Calculated properties

Within r²SCAN+U, Mo2ZnBa3O9 (C2) is found to have an electron effective mass along b of 0.78 m_e and an effective electron mass at 27° to the ab-plane normal of 8.5 m_e. Within r²SCAN + spin-orbit coupling, V2Ba2OSe2F2 (I4/mmm) is found to have a MAE per unit volume of 0.13 MJ/m³ and a magnetocrystalline energy of 0.072 meV per magnetic atom. SnLa3Te2 (Immm) was studied in r²SCAN+rVV10, where its lanthanum 5d density of states at the Fermi energy per eV per lanthanum atom equals 0.52, its lanthanum 4f density of states at the Fermi energy per eV per lanthanum atom equals 0.092, its tin 5s density of states at the Fermi energy per eV per tin atom equals 0.003, its tin 5p density of states at the Fermi energy per eV per tin atom equals 0.16, its tellurium 5s density of states at the Fermi energy per eV per tellurium atom equals 0.002 and its tellurium 5p density of states at the Fermi energy per eV per tellurium atom equals 0.052. Rb2Cu2MnCl6 (C2/m) was studied in r²SCAN+U+rVV10, where its effective mass of holes in the b direction equals 3.3 m_e, its hole effective mass at 5° from the a axis equals 6.2 m_e and its m* of holes at 5° from the normal to (001) equals 22 m_e. Within r²SCAN+rVV10, ScY2Se4 (Imma) is found to have a bulk modulus B of 62 GPa. Within r²SCAN+rVV10, CuS2C2N2 (P-1) is found to have a S quadrupolar coupling magnitude of 33.1 MHz and a highest nuclear quadrupole resonance frequency of sulfur of 17.3 MHz. Within DFT (r2SCAN), Rh5GeB2 (Immm) is found to have a V_zz(Ge) of 7.04 ×10²¹ V/m², a quadrupole asymmetry parameter for germanium of 0.48, a Ge quadrupolar coupling magnitude of 33.3 MHz, a highest nuclear quadrupole resonance frequency of germanium of 5.45 MHz, a V_zz(B) of 0.17 ×10²¹ V/m² and a quadrupole asymmetry parameter for boron of 0.21. KScCl4 (Pbcn) was studied in r²SCAN+rVV10, where its m_e* equals 25.00 m_e. Within DFT (r2SCAN), Gd2O2Te (I4/mmm) is found to have a mean local plus induced spin moment per Gd atom of 7 μB. FeFrTe2 (Immm) was studied in r²SCAN+rVV10, where its E_above_hull equals 0.0 meV per atom, its density ρ equals 5.77 g cm⁻³ and its formation energy with SOC equals -0.639 eV atom⁻¹. AlZnTi4C2 (P-6m2) was studied in DFT (r2SCAN), where its CIE L* equals 71, its CIELAB red-green coordinate a* equals 2, its CIELAB b* equals -4 and its chroma in the CIE L*a*b* colour space equals 5. PdK2F8 (C2/m) was studied in DFT (r2SCAN), where its cell volume per atom equals 18 Å³/atom. VTiB4 (Immm) was studied in DFT (r2SCAN), where its CIE L* equals 79, its CIELAB red-green coordinate a* equals 0.00, its CIELAB b* equals 3 and its chroma in the CIE L*a*b* colour space equals 3. Within r²SCAN+U, InCe2KBr8 (P2/m) is found to have an electron effective mass along b of 14 m_e. CsCl-type InY was studied in DFT (r2SCAN), where its computed VBM–CBM gap equals 0.0 eV. Within r²SCAN+rVV10, TlCu2MnTe4 (I-42m) is found to have a cell volume per atom of 29 Å³/atom.